Task: estimate the HSE06 on r2SCAN geometries result for an O atom (bonded to 1 In and 3 Ga; 2.81 Å from the defect) at an O vacancy holding one H (charge -1; as H on metal; the missing O was bonded to 2 In and 2 Ga; nearest metals Ga at 1.6 Å, Ga at 1.7 Å, In at 2.5 Å, In at 2.9 Å and In at 3.5 Å) in amorphous In-Ga-Zn oxide (In:Ga:Zn = 3:2:1) (remark: such values missed their lab check; a learned potential made the glass; metals trap two of the electrons, and in HSE06 such forms are almost never as stable as charge +1; includes a lasting rearrangement of the glass).
Answer: C_Q(¹⁷O) 2.46 MHz

Task: estimate the LAK on r2SCAN geometries result for an O atom (bonded to 2 In and 1 Ga; 2.78 Å from the defect) at an O vacancy with one H 3.2 Å away (charge -1; as H on metal; the missing O was bonded to 3 In and 1 Ga; the metals nearest to the vacant site are Zn at 1.4 Å, In at 1.8 Å, In at 2.3 Å, Ga at 3.0 Å and Ga at 3.5 Å) in low-density a-InGaZnO$_{4}$ (ρ = 5.53 g/cm³) (remark: such values missed their lab check; a learned potential made the glass; metals trap two of the electrons, and in HSE06 such forms are almost never as stable as charge +1; includes a lasting rearrangement of the glass; the sign means little, as η is near 1).
Answer: C_Q(¹⁷O) -4.31 MHz

Q: What does LAK on r2SCAN geometries give for an O atom (bonded to 1 In and 3 Zn at 1.95 to 2.25 Å) in amorphous In-Ga-Zn oxide (In:Ga:Zn = 2:1:3) (defect-free, quenched sample 7) (remark: such values missed their lab check; a learned potential made the glass)?
A: The C_Q(¹⁷O) is 1.97 MHz.

Task: estimate the r2SCAN result for an O atom (bonded to 1 In and 2 Ga; 3.63 Å from the defect) at an O vacancy holding two H (charge +2; as one H on metal and a hydroxyl; the missing O was bonded to 1 In and 2 Ga; nearest metals Ga at 1.8 Å, In at 2.2 Å, Ga at 2.5 Å, Ga at 3.4 Å and Ga at 3.8 Å) in amorphous In-Ga-Zn oxide (In:Ga:Zn = 2:3:1) (remark: such values missed their lab check; a learned potential made the glass).
Answer: C_Q(¹⁷O) 4.40 MHz and asymmetry parameter η of the electric field gradient tensor 0.14

Q: What does HSE06 on r2SCAN geometries give for an O atom (bonded to 1 In and 2 Ga; 3.89 Å from the defect) at an O vacancy holding one H (charge -1; as H on metal; the missing O was bonded to 1 In and 2 Ga; nearest metals In at 1.8 Å, Ga at 2.0 Å, Ga at 2.2 Å, Ga at 3.3 Å and Ga at 3.5 Å) in indium gallium oxide (amorphous, 1 In per 5 Ga) (remark: such values missed their lab check; a learned potential made the glass; metals trap two of the electrons, and in HSE06 such forms are almost never as stable as charge +1)?
A: The C_Q(¹⁷O) is 6.15 MHz.

Q: What does LAK on r2SCAN geometries give for an O atom (bonded to 3 Ga; 2.85 Å from the defect) at interstitial H (charge -1; as H on metal; nearest metals Zn at 1.6 Å, Ga at 1.9 Å, Ga at 2.9 Å, Ga at 2.9 Å and Ga at 3.0 Å) in gallium zinc oxide (amorphous, 2 Ga per 1 Zn) (remark: such values missed their lab check; a learned potential made the glass; usually not the lowest form at this charge)?
A: The C_Q(¹⁷O) is 4.88 MHz.

Task: estimate the HSE06 on r2SCAN geometries result for an O atom (bonded to 4 In; 3.97 Å from the defect) at an O vacancy holding one H (charge +1; as H on metal; the missing O was bonded to 2 In and 1 Ga; nearest metals Ga at 1.9 Å, In at 2.1 Å, In at 2.7 Å, In at 3.3 Å and In at 3.5 Å) in amorphous In-Ga oxide (In:Ga = 2:1) (remark: such values missed their lab check; a learned potential made the glass).
Answer: C_Q(¹⁷O) 3.32 MHz

Q: What does LAK on r2SCAN geometries give for an O atom (bonded to 2 In and 2 Zn at 1.94 to 2.44 Å) in indium zinc oxide (amorphous, 1 In per 2 Zn) (defect-free, quenched sample 6) (remark: such values missed their lab check; a learned potential made the glass)?
A: The C_Q(¹⁷O) is 2.65 MHz.

Task: estimate the LAK on r2SCAN geometries result for an O atom (bonded to 1 In and 2 Ga; 3.98 Å from the defect) at interstitial H (charge -1; as a hydroxyl; nearest metals Ga at 2.4 Å, Ga at 2.7 Å, In at 2.8 Å, In at 3.0 Å and Ga at 3.1 Å) in amorphous indium gallium zinc oxide with an atomic ratio of In:Ga:Zn = 1:4:1 (remark: such values missed their lab check; a learned potential made the glass; metals trap two of the electrons, and in HSE06 such forms are almost never as stable as charge +1).
Answer: C_Q(¹⁷O) 3.69 MHz

Q: What does HSE06 on r2SCAN geometries give for an O atom (bonded to 2 Ga and 1 Zn; 3.69 Å from the defect) at an O vacancy (charge +2; the missing O was bonded to 2 Ga and 1 Zn; nearest metals Ga at 2.0 Å, Ga at 2.1 Å, Zn at 2.1 Å, Ga at 2.2 Å and Ga at 3.2 Å) in amorphous Ga-Zn oxide (Ga:Zn = 1:1) (remark: such values missed their lab check; a learned potential made the glass; includes a lasting rearrangement of the glass)?
A: The C_Q(¹⁷O) is 6.16 MHz.

Q: What does HSE06 on r2SCAN geometries give for an O atom (bonded to 1 In and 3 Ga; to 1 In and 2 Ga without the defect; 2.99 Å from the defect) at an O vacancy holding two H (charge 0; as two H on metals; the missing O was bonded to 2 In and 1 Ga; nearest metals Ga at 1.7 Å, In at 2.2 Å, In at 2.2 Å, In at 3.6 Å and Ga at 3.7 Å) in amorphous In-Ga oxide (In:Ga = 1:1) (remark: such values missed their lab check; a learned potential made the glass)?
A: The C_Q(¹⁷O) is -2.82 MHz.

Task: estimate the HSE06 on r2SCAN geometries result for an O atom (bonded to 3 In and 1 Zn; 3.16 Å from the defect) at an O vacancy (charge +2; the missing O was bonded to 2 In and 1 Zn; nearest metals In at 2.4 Å, Zn at 2.5 Å, In at 2.6 Å, In at 3.3 Å and In at 3.6 Å) in amorphous indium gallium zinc oxide with an atomic ratio of In:Ga:Zn = 10:1:1 (remark: such values missed their lab check; a learned potential made the glass; the structure isn't a minimum in HSE06; includes a lasting rearrangement of the glass).
Answer: C_Q(¹⁷O) -4.00 MHz

Q: What does LAK on r2SCAN geometries give for an O atom (bonded to 4 In at 2.13 to 2.23 Å) in amorphous In2O3 (defect-free, quenched sample 6) (remark: such values missed their lab check; a learned potential made the glass)?
A: The C_Q(¹⁷O) is -1.85 MHz.

Task: estimate the r2SCAN result for an O atom (bonded to 2 Ga and 1 Zn; 3.05 Å from the defect) at interstitial H (charge +1; as a hydroxyl; nearest metals Zn at 2.3 Å, Zn at 2.5 Å, Ga at 2.6 Å, Zn at 2.8 Å and Ga at 2.9 Å) in gallium zinc oxide (amorphous, 1 Ga per 2 Zn) (remark: such values missed their lab check; a learned potential made the glass; includes a lasting rearrangement of the glass).
Answer: C_Q(¹⁷O) 5.04 MHz and asymmetry parameter η of the electric field gradient tensor 0.58

Task: estimate the LAK on r2SCAN geometries result for an O atom (bonded to 3 In; 3.00 Å from the defect) at an O vacancy holding one H (charge +1; as H on metal; the missing O was bonded to 3 In; nearest metals In at 1.9 Å, In at 2.0 Å, In at 2.1 Å, In at 3.6 Å and In at 3.7 Å) in indium zinc oxide (amorphous, 5 In per 1 Zn) (remark: such values missed their lab check; a learned potential made the glass).
Answer: C_Q(¹⁷O) 5.22 MHz

Task: estimate the HSE06 on r2SCAN geometries result for an O atom (bonded to 1 In and 2 Ga; 2.69 Å from the defect) at an O vacancy holding one H (charge -1; as H on metal; the missing O was bonded to 3 Ga; nearest metals Ga at 1.6 Å, In at 2.2 Å, Ga at 2.3 Å, Ga at 2.9 Å and Ga at 3.4 Å) in indium gallium oxide (amorphous, 1 In per 2 Ga) (remark: such values missed their lab check; a learned potential made the glass; metals trap two of the electrons, and in HSE06 such forms are almost never as stable as charge +1; the sign means little, as η is near 1).
Answer: C_Q(¹⁷O) -5.75 MHz

Q: What does HSE06 on r2SCAN geometries give for an O atom (bonded to 4 In; 2.88 Å from the defect) at interstitial H (charge -1; as a hydroxyl; nearest metals In at 2.6 Å, In at 2.6 Å, In at 2.7 Å, In at 2.7 Å and In at 3.1 Å) in indium gallium oxide (amorphous, 3 In per 1 Ga) (remark: such values missed their lab check; a learned potential made the glass; metals trap two of the electrons, and in HSE06 such forms are almost never as stable as charge +1; includes a lasting rearrangement of the glass)?
A: The C_Q(¹⁷O) is 4.17 MHz.

Task: estimate the r2SCAN with semicore states result for an O atom (bonded to 2 In and 1 Ga at 1.88 to 2.13 Å) in amorphous indium gallium zinc oxide with an atomic ratio of In:Ga:Zn = 4:1:1 (defect-free, quenched sample 5) (remark: such values missed their lab check; a learned potential made the glass).
Answer: C_Q(¹⁷O) 5.46 MHz

Task: estimate the r2SCAN result for an O atom (bonded to 1 In and 4 Zn; 2.66 Å from the defect) at an O vacancy holding one H (charge -1; as H on metal; the missing O was bonded to 1 In and 3 Zn; nearest metals Zn at 1.9 Å, Zn at 2.1 Å, Zn at 2.1 Å, In at 2.2 Å and Zn at 3.1 Å) in indium zinc oxide (amorphous, 1 In per 3 Zn) (remark: such values missed their lab check; a learned potential made the glass; it may ionize in a larger cell; metals trap two of the electrons, and in HSE06 such forms are almost never as stable as charge +1).
Answer: C_Q(¹⁷O) 1.42 MHz and asymmetry parameter η of the electric field gradient tensor 0.59

Q: What does HSE06 on r2SCAN geometries give for an O atom (bonded to 1 Ga and 3 Zn; 2.89 Å from the defect) at interstitial H (charge +1; as a hydroxyl; nearest metals Ga at 2.4 Å, Zn at 2.4 Å, Zn at 2.5 Å, Ga at 2.6 Å and Zn at 2.7 Å) in gallium zinc oxide (amorphous, 1 Ga per 5 Zn) (remark: such values missed their lab check; a learned potential made the glass; the sign means little, as η is near 1)?
A: The C_Q(¹⁷O) is -3.20 MHz.

Task: estimate the HSE06 on r2SCAN geometries result for an O atom (bonded to 1 In, 1 Ga and 1 Zn; 3.27 Å from the defect) at an O vacancy (charge +2; the missing O was bonded to 1 In and 3 Zn; nearest metals Zn at 1.8 Å, Zn at 2.0 Å, Zn at 2.2 Å, In at 2.4 Å and Ga at 3.5 Å) in amorphous indium gallium zinc oxide with an atomic ratio of In:Ga:Zn = 1:1:4 (remark: such values missed their lab check; a learned potential made the glass).
Answer: C_Q(¹⁷O) 3.91 MHz

Q: What does HSE06 on r2SCAN geometries give for an O atom (bonded to 2 Ga; to 3 Ga without the defect; 2.42 Å from the defect) at an O vacancy (charge +2; the missing O was bonded to 3 Ga; nearest metals Ga at 1.9 Å, Ga at 2.8 Å, Ga at 2.9 Å, Ga at 3.1 Å and Ga at 3.6 Å) in gallium zinc oxide (amorphous, 5 Ga per 1 Zn) (remark: such values missed their lab check; a learned potential made the glass; includes a lasting rearrangement of the glass)?
A: The C_Q(¹⁷O) is 5.84 MHz.

Task: estimate the r2SCAN result for an O atom (bonded to 2 In and 1 Zn; to 2 In, 1 Ga and 1 Zn without the defect; 2.26 Å from the defect) at an O vacancy (charge +2; the missing O was bonded to 3 In; nearest metals In at 2.3 Å, In at 2.4 Å, In at 2.5 Å, Zn at 3.2 Å and In at 3.4 Å) in amorphous indium gallium zinc oxide with an atomic ratio of In:Ga:Zn = 2:1:2 (remark: such values missed their lab check; a learned potential made the glass; includes a lasting rearrangement of the glass).
Answer: C_Q(¹⁷O) 5.69 MHz and asymmetry parameter η of the electric field gradient tensor 0.33

Q: What does LAK on r2SCAN geometries give for an O atom (bonded to 3 In and 1 Ga at 1.86 to 2.35 Å) in amorphous indium gallium zinc oxide with an atomic ratio of In:Ga:Zn = 3:1:1 (defect-free, quenched sample 7) (remark: such values missed their lab check; a learned potential made the glass)?
A: The C_Q(¹⁷O) is -2.55 MHz.

Task: estimate the LAK on r2SCAN geometries result for an O atom (bonded to 3 In and 1 Zn; 2.96 Å from the defect) (the lower in coupling of 2 such) at an O vacancy with one H 3.8 Å away (charge -1; as H on metal; the missing O was bonded to 1 Ga and 2 Zn; the metals nearest to the vacant site are In at 1.6 Å, In at 1.8 Å, Zn at 1.9 Å, Zn at 3.5 Å and In at 3.6 Å) in amorphous indium gallium zinc oxide with an atomic ratio of In:Ga:Zn = 5:1:3 (remark: such values missed their lab check; a learned potential made the glass; it may ionize in a larger cell; metals trap two of the electrons, and in HSE06 such forms are almost never as stable as charge +1).
Answer: C_Q(¹⁷O) 0.76 MHz

Task: estimate the HSE06 on r2SCAN geometries result for an O atom (bonded to 1 Ga and 4 Zn; to 4 Zn without the defect; 2.89 Å from the defect) at interstitial H (charge -1; as H on metal; nearest metals In at 1.9 Å, Ga at 1.9 Å, Zn at 2.0 Å, Ga at 3.1 Å and Ga at 3.3 Å) in amorphous indium gallium zinc oxide with an atomic ratio of In:Ga:Zn = 1:3:2 (remark: such values missed their lab check; a learned potential made the glass; usually not the lowest form at this charge; the sign means little, as η is near 1).
Answer: C_Q(¹⁷O) 2.25 MHz

Q: What does HSE06 on r2SCAN geometries give for an O atom (bonded to 1 In and 2 Ga; 3.01 Å from the defect) at an O vacancy holding two H (charge +2; as one H on metal and a hydroxyl; the missing O was bonded to 1 In, 1 Ga and 1 Zn; nearest metals Zn at 1.9 Å, Ga at 2.1 Å, In at 2.9 Å, Ga at 3.3 Å and Ga at 3.3 Å) in amorphous indium gallium zinc oxide with an atomic ratio of In:Ga:Zn = 1:2:1 (remark: such values missed their lab check; a learned potential made the glass)?
A: The C_Q(¹⁷O) is 6.51 MHz.

Q: What does r2SCAN give for an O atom (neighbours Ga at 1.90 Å (which has 4 O), Zn at 2.06 Å (4 O), In at 2.10 Å (6 O), In at 2.45 Å (6 O); 3.74 Å from the defect) at interstitial H (charge -1; as H on metal; nearest metals Zn at 1.7 Å, In at 1.8 Å, In at 2.8 Å, In at 2.8 Å and Ga at 3.4 Å) in amorphous indium gallium zinc oxide with an atomic ratio of In:Ga:Zn = 3:1:2 (remark: such values missed their lab check; a learned potential made the glass; usually not the lowest form at this charge)?
A: The C_Q(¹⁷O) is 3.28 MHz and the asymmetry parameter η of the electric field gradient tensor is 0.42.

Task: estimate the r2SCAN result for an O atom (bonded to 3 In and 1 Zn; 2.67 Å from the defect) at interstitial H (charge -1; as H on metal; nearest metals In at 1.8 Å, Zn at 2.2 Å, Zn at 2.5 Å, In at 2.7 Å and In at 3.0 Å) in indium zinc oxide (amorphous, 2 In per 1 Zn) (remark: such values missed their lab check; a learned potential made the glass; usually not the lowest form at this charge; includes a lasting rearrangement of the glass).
Answer: C_Q(¹⁷O) 2.58 MHz and asymmetry parameter η of the electric field gradient tensor 0.44